First-principles data

When CdHg2Te3 (space group P3m1) is calculated with PET-OMAD-S (machine-learned potential), the formation energy from the elements is -0.21 eV atom⁻¹.